DFT results

| formula | space group | system | theory | remark | ionization potential [eV] |
|---|---|---|---|---|---|
| HgTe<sub>4</sub>Zn<sub>3</sub>(010) slab | Cm | 6.5 Å thick film | HSE06 hybrid DFT | - | 5.6 |
| La5PAs4 | Immm | (100) surface, 4.3 Å film | HSE06 hybrid DFT | - | 3.7 |
| ILaNiO<sub>6</sub>(11-20) slab | P312 | 10.4 Å thick film | r2SCAN+rVV10 | - | 6.1 |
| InSnI3 | C2/m | (001) surface, 11.6 Å film | DFT-LDA | - | 5.7 |
| S<sub>2</sub>Te<sub>3</sub>Zn<sub>5</sub>(100) slab | I-4m2 | 4.1 Å thick film | r2SCAN meta-GGA | - | 5.3 |
| Ca<sub>4</sub>GeS<sub>5</sub> | - | (100) slab, thickness t ≈ 9 Å (ordered-cell indices), Cd substitution at the outermost Ca sites | BLYP | - | 4.9 |
| Ag<sub>2</sub>GeS<sub>3</sub>(100) slab | Imm2 | 5.7 Å thick film | r2SCAN meta-GGA | - | 5.5 |
| I<sub>2</sub>PdTe | P2<sub>1</sub>/m | freestanding sheet, 1L | r2SCAN+D3(BJ) | - | 5.9 |
| O<sub>3</sub>SrTc(100) slab | C2/m | 6.1 Å thick film | SOGGA | - | 3.1 |
| Cs<sub>2</sub>I<sub>3</sub>K(11-20) slab | P-3m1 | 7.9 Å thick film | DFT (PBEsol) | - | 5.1 |
| Si(001) slab | C2/m | 12.5 Å slab, dangling bonds saturated with H | HISS | - | 5.0 |
| Pt<sub>2</sub>SSe<sub>7</sub>Sn<sub>2</sub> | Cm | freestanding sheet, 2-layer slab | r2SCAN meta-GGA | doubtful | 5.9 |
| KPF6 | R-3 | (11-20) surface, 7.3 Å film | vdW-DF-cx | - | 9.0 |
| Hg<sub>3</sub>Te<sub>5</sub>Zn<sub>2</sub>(100) slab | Imm2 | 8.9 Å thick film | DFT (PBEsol) | - | 5.0 |
| Ag<sub>2</sub>CaF<sub>8</sub>Ge(010) slab | Cmmm | 11.4 Å thick film | r2SCAN meta-GGA | - | 6.3 |
| Pt<sub>3</sub>Se<sub>4</sub>Te<sub>2</sub> | - | Bi<sub>Pt</sub> defect (next to 3 Se and 3 Te) in a sheet, 1-in-9 replacement | HSE06 hybrid DFT | doubtful | 5.2 |
| Ca2CdAsSb | Cmc21 | (100) surface, 8.8 Å film | HSE06 hybrid DFT | - | 3.9 |
| Br<sub>4</sub>Cl<sub>2</sub>RuTl<sub>2</sub>(110) slab | C2/m | 5.7 Å thick film | r2SCAN meta-GGA | - | 6.2 |
| HfPtS<sub>6</sub>Sn | P312 | freestanding sheet, 2-layer slab | HISS | - | 7.5 |
| Ca<sub>2</sub>SnTe<sub>3</sub>(11-20) slab | P-3m1 | 13.4 Å thick film | optB86b-vdW | - | 4.5 |
| HgMgS<sub>2</sub>(010) slab | Pmc2<sub>1</sub> | 21.0 Å thick film | DFT (PBEsol) | - | 6.3 |
| NiC<sub>4</sub>N<sub>2</sub>H<sub>8</sub>O<sub>4</sub> | C2/m | freestanding sheet, 1L | HSEsol | - | 6.6 |
| F<sub>6</sub>MgZn<sub>2</sub>(10-10) slab | P-31m | 13.3 Å thick film | DFT (PBEsol) | - | 7.8 |
| Ga<sub>2</sub>In<sub>2</sub>Se<sub>5</sub>Te | Cm | freestanding sheet, 2-layer slab | r2SCAN+D3(BJ) | doubtful | 6.0 |